A Ru atom (in a molecule with no bond to the surface; bonded to 8 C) of intact adsorbed RuCpEt(CO)2 on α-cristobalite SiO2(101) with 4.9 Q³ silanols/nm² (surface coverage 0.61 nm⁻²) was studied in r2SCAN on r2SCAN+rVV10 geometries, where its Bader charge of Ru (ground state) equals 0.72 e, its Bader charge of Ru (with the core hole, counting its charge) equals 0.38 e and its adsorbate's gain of Bader electrons with the core hole (which overstates the charge transfer) equals 0.06.
Within r2SCAN ΔSCF on r2SCAN+rVV10 geometries, an O atom (in C5H2F6O2; bonded to H and C; accepting an H bond from N, donating an H bond to O) of reacted hexafluoroacetylacetone (enol) (inserted into a surface Si-Si bond) on Si(100)-(2×1), with one NH2 and one H on each dimer, and every NH2 on the same side of the row (coverage 0.85 per nm²) (remark: its lab check passed, but had no case like this; other products may be lower) is found to have a core-level O 1s binding energy (from the vacuum level of the adsorbate-free surface, calibrated to one measured line) of 537.91 eV.
A Fe–S defect pair (Fe_Ga–S_O) in β-gallium sesquioxide (charge +2, spin 5/2, on the O site with 3 Ga at a mean 1.91 Å and the Ga site with 6 O at a mean 2.00 Å, about C1 symmetry, nucleus: S with 1 O at 1.67 Å, 2 Ga at 2.25 to 2.37 Å and 1 Fe at 2.63 Å, part of the defect, 2.63 Å from the atom with the most spin) was studied in DD-PBE0 on HSE06 geometries (remark: the isotropic part lacks core polarization), where its isotropic ³³S hyperfine coupling a equals 12.5 MHz and its axial ³³S hyperfine coupling b (A∥ = a + 2b) equals 1.38 MHz.
Zn incorporated on the Ni sublattice in nickel disilicide (Fm-3m) was studied in RPBE on r2SCAN geometries (remark: not checked against measurements), where its solution energy (against bulk Zn and bulk Ni) equals 2.92 eV.
the dissociation of adsorbed (CH3)3CNH2 to adsorbed CH3C(CH2)(CH3)NH2 and H on Ru(0001) with 2.5 preadsorbed acetylacetonate ligands per nm² (1.59 nm² cell, acac: acetylacetonate) was studied in RPBE//rev-vdW-DF2 (remark: any barrier to entering the layer is left out), where its energy of the transition state relative to the gas-phase reactant equals 1.25 eV.
The reaction B(CH3)3(g) → B(CH3)2* + CH3* (dissociative adsorption) at the two atoms of one dimer (bare C and bare C) on otherwise H-covered 2×1 surface of diamond(001) (1.01 nm² surface cell) was studied in r2SCAN+rVV10, where its B-C distance at the transition state (a bond that the reaction forms) equals 1.94 Å, its C-C distance at the transition state (a bond that the reaction forms) equals 2.47 Å, its B-C distance at the transition state (a bond that the reaction breaks) equals 1.68 Å and its lower bound on the transition state's imaginary frequency equals 144 cm-1.
Within optB88-vdW//rev-vdW-DF2, the reaction CH3C(CH3)C(CH3)CH3* → CH3C(CH2)C(CH3)CH3* + H* on Al/Ru-terminated RuAl(110) (remark: the same calculation in rev-vdW-DF2 missed its lab check) is found to have an activation barrier from the adsorbed reactant of 0.45 eV and an energy of the transition state relative to the gas-phase reactant of -0.71 eV.
A Cl atom (in Cl4Nb; bonded to Nb) of reacted NbCl5 (split into Cl4Nb (on Hf and O) and Cl (on Hf)) on pristine (-111) facet of m-HfO2 (surface coverage 0.76 nm⁻²) was studied in PBEsol ΔSCF on r2SCAN+rVV10 geometries (remark: not checked against measurements; other products may be lower), where its core-level Cl 2p3/2 binding-energy shift (relative to Cl bonded to Nb in gaseous NbCl5, a mean over 5 such atoms) equals -1.71 eV.
γ-InSe:Si (R3m) with 3.12% of In replaced by Si (5.3 × 10^20 cm^-3) (3D bulk layered phase, charge-neutral ordered dopants, site bonded to 3 Se and 1 In, upper half of its layer along z, undoped r2SCAN+rVV10 cell, 3m dopant site, no spin-orbit) was studied in HSE06 on r2SCAN+rVV10 geometries (remark: this method missed its lab check; another form is close in energy, and other methods may prefer it; the sampled k-points may miss some valleys), where its optical effective mass of the electrons equals 0.350 m_e and its unscreened plasma energy equals 1.45 eV.
Within r2SCAN ΔSCF, the nearest metal to an H on metal at an O vacancy holding one H (charge -1; with two electrons trapped on metals) in amorphous 3:1:1 indium-gallium-zinc oxide (remark: not checked against measurements; a learned potential made the glass; without the cell's charged background, about 0.2 eV higher per unit of positive charge; most sites may ionize in a larger cell; some sites aren't minima in HSE06; some sites include a lasting rearrangement of the glass; most sites are probably less stable than at charge +1) is found to have a core-level Zn 2p binding-energy shift (relative to its element's mean in the defect-free film, mean over 14 sites where that is Zn) of 0.02 eV, a core-level Zn 2p binding-energy shift (relative to its element's mean in the defect-free film, lowest of 14 sites where that is Zn) of -0.33 eV, a core-level Zn 2p binding-energy shift (relative to its element's mean in the defect-free film, highest of 14 sites where that is Zn) of 0.86 eV, a core-level Zn 2p binding-energy shift (relative to its element's mean in the defect-free film, mean over the 9 sites where it's bonded to 3 O and 1 H) of 0.03 eV and a core-level Zn 2p binding-energy shift (relative to its element's mean in the defect-free film, mean over the 4 sites where it's bonded to 4 O and 1 H) of 0.00 eV.
Within r2SCAN+rVV10, the band of the bend of CH bonded to two C and Ir (mixed with the C-C stretch of CH bonded to two C and Ir; the 3rd highest in wavenumber of 5 such; 2 modes per cell) at the reacting site before the step C5H5* + H* → CpH (earlier: CpH dissociates at a bond to H) on clean Ir(111) surface (cell area 1.0 nm²) (remark: such values missed their lab check in r2SCAN+rVV10) is found to have a harmonic wavenumber (intensity-weighted mean) of 1065 cm-1.
Within harmonic transition-state theory on optB88-vdW//rev-vdW-DF2, the reaction SiH3N(CH3)2* → SiH2N(CH3)2* + H* on Si-terminated tetragonal MoSi2(112) precovered with 19.4 Mo per nm² (1.24 nm² cell) (remark: the same calculation in rev-vdW-DF2 missed its lab check on clean surfaces' barriers; the surface itself rearranges; the layer rearranges into a lower form than its reference; an adsorbed state may be short-lived; it may split as it lands; the barrier may be far too high, as the top wasn't joined to the reactant; no saddle, as the path falls straight to the products; may be too fast, as any rise to the separated fragments isn't counted; further bonds break past the saddle) is found to have a log10 of the forward rate constant in s⁻¹ (200 °C) of 8.0, a log10 of the forward rate constant in s⁻¹ (300 °C) of 8.9 and a log10 of the forward rate constant in s⁻¹ (400 °C) of 9.6.
Within harmonic transition-state theory on optB88-vdW//rev-vdW-DF2, the reaction cyclo[CCH2CHCHCCH2CHCH]* + O* → cyclo[CCH2CHCHCCHCHCH]* + OH* on Rh(100) (remark: the same calculation in rev-vdW-DF2 missed its lab check on barriers; a lower path, on which other bonds change too, may exist) is found to have a log10 of the forward rate constant in s⁻¹ (200 °C, per site at unit coverages) of 2.7, a log10 of the forward rate constant in s⁻¹ (300 °C, per site at unit coverages) of 4.4, a log10 of the forward rate constant in s⁻¹ (400 °C, per site at unit coverages) of 5.7 and a log10 of the backward rate constant in s⁻¹ (300 °C, per site at unit coverages) of 3.5.
gaseous ScH(vinyl)2 (name: hydridodivinylscandium) was studied in G0W0@ωB97X-D3(BJ)//ωB97X-D3(BJ) (remark: not checked against measurements), where its binding energy of occupied level 7 (counted from the highest, with levels of like energy grouped) equals 16.0 eV, its binding energy of occupied level 8 (counted from the highest, with levels of like energy grouped) equals 19.0 eV, its binding energy of occupied level 9 (counted from the highest, with levels of like energy grouped) equals 24.3 eV and its binding energy of occupied level 10 (counted from the highest, with levels of like energy grouped) equals 38.5 eV.
An N atom (bonded to 2 C and Hf; one of 2 alike) of intact adsorbed Hf(NMe2)4 on F-covered AlN(0001) (3 F per 4 topmost Al) (surface coverage 1.00 nm⁻²) was studied in r2SCAN ΔSCF on r2SCAN+rVV10 geometries (remark: its lab check passed, but had no case like this; the slab has an unscreened polarization field; partly dissociated, with a bond stretched by over 18%; a bond of the surface opens), where its final-state (screening) part of the N 1s shift (relative to the substrate's own line) equals 0.45 eV.
the first intermediate in the aqueous cleavage of the Si-N bond of Si(OH)3-NHSiH3 (a cluster model of silicon nitride) by HF2⁻ (no further explicit waters, etchant at 1 mol/L, associative path; at this point: adduct) was studied in B3LYP-D4/C-PCM, where its Si-N distance (bond to the leaving group) equals 1.737 Å, its Si-F distance (new bond) equals 1.750 Å and its angle between the new bond and the bond to the leaving group equals 91 degrees.